First-principles data

1. WFeGe(110) surface (space group F-43m), no spin: DFT-r2SCAN surface energy 2.94 J/m²
2. Ca<sub>2</sub>InPb(331) surface (space group Fm-3m): DFT-r2SCAN surface energy 0.62 J/m²
3. LaMgSb<sub>2</sub>(010) surface (space group Pbcm): r2SCAN+rVV10 surface energy 0.73 J/m²
4. Sb<sub>3</sub>Te<sub>2</sub>(01-12) surface (space group R-3m): r2SCAN+rVV10 (remark: perhaps lowered by a distortion) surface energy 0.41 J/m²
5. Ba<sub>2</sub>SbO<sub>4</sub>(112) surface (space group I4/mmm): DFT-PBEsol surface energy 0.38 J/m²
6. YTiTaO<sub>6</sub>(11-24) surface (space group P-3): DFT-r2SCAN surface energy 1.08 J/m²
7. Hf3C2N (space group Immm), (010) surface: DFT-r2SCAN surface energy 1.76 J/m²
8. Li<sub>2</sub>In<sub>3</sub>Ge<sub>3</sub>(021) surface (space group Imm2): DFT-PBEsol surface energy 0.69 J/m²
9. KNaMg2H2F4 (space group Immm), (100) surface, another cut: r2SCAN+rVV10 surface energy 1.16 J/m²
10. MgAl<sub>2</sub>Ti<sub>3</sub>O<sub>10</sub>(11-2) surface (space group P-1): DFT-r2SCAN surface energy 1.22 J/m²
11. Zn2SiO4 (space group R-3), (01-12) surface: DFT-PBEsol surface energy 1.21 J/m²
12. ZrSi<sub>2</sub>(101) surface (space group P4<sub>2</sub>/nmc): DFT-r2SCAN surface energy 1.75 J/m²
13. La<sub>2</sub>Lu(BO<sub>3</sub>)<sub>3</sub>(010) surface (space group P2<sub>1</sub>/c): DFT-r2SCAN surface energy 0.99 J/m²
14. Li<sub>2</sub>Sn<sub>2</sub>Te<sub>3</sub>(01-15) surface (space group R-3m): r2SCAN+rVV10 surface energy 0.31 J/m²
15. HfCuSi(101) surface (space group Pnma): DFT-r2SCAN surface energy 2.10 J/m²
16. YMnFe<sub>4</sub>(331) surface (space group F-43m): DFT-r2SCAN surface energy 1.74 J/m²
17. BaSr<sub>3</sub>Sc<sub>2</sub>Ta<sub>2</sub>O<sub>12</sub>(201) surface (space group Pn-3): DFT-r2SCAN surface energy 1.54 J/m²
18. LiTi<sub>3</sub>O<sub>4</sub>(31-1) surface (space group C2/m): DFT-r2SCAN surface energy 1.04 J/m²
19. In2Al3Sb5 (space group I-4m2), (100) surface: r2SCAN+rVV10 surface energy 0.67 J/m²
20. ZnBeSiTe<sub>4</sub>(110) surface (space group I-4): DFT-r2SCAN surface energy 0.41 J/m²
21. ZnGe<sub>5</sub>As<sub>2</sub>(001) surface (space group P-4m2): DFT-r2SCAN surface energy 0.65 J/m²
22. Cs2PbGe (space group I41/a), (101) surface: DFT-r2SCAN surface energy 0.21 J/m²
23. Mo(411) surface (space group Im-3m): DFT-r2SCAN surface energy 3.34 J/m² [expt.: Mo (bcc, Im-3m): mean surface energy 2.2 J/m²]
24. 1T-MoS<sub>2</sub>(01-12) surface: r2SCAN+rVV10 (remark: perhaps lowered by a distortion) surface energy 0.27 J/m²
25. TiRuO4 (space group Cmmm), (100) surface: DFT-r2SCAN surface energy 0.88 J/m²
26. AgCu2Sc3Se6 (space group C2/m), (31-3) surface: DFT-r2SCAN surface energy 0.39 J/m²
27. NaPd<sub>3</sub>Ge<sub>2</sub>(10-10) surface (space group P6/mmm): DFT-r2SCAN surface energy 1.04 J/m²
28. Tl<sub>2</sub>PdAs<sub>4</sub>Se<sub>6</sub>S<sub>2</sub>(010) surface (space group C2/m): r2SCAN+rVV10 (remark: perhaps lowered by a distortion) surface energy 0.33 J/m²
29. NaMgBrCl2 (space group Pnma), (121) surface: DFT-r2SCAN surface energy 0.27 J/m²
30. Pb2Te7O16 (space group C2), (111) surface: DFT-r2SCAN surface energy 0.36 J/m²
31. BiP(20-1) surface (space group C2/m): DFT-PBEsol (remark: perhaps lowered by a distortion) surface energy 0.25 J/m²
32. AgIr<sub>3</sub>O<sub>8</sub>(100) surface (space group Immm): DFT-r2SCAN surface energy 0.94 J/m²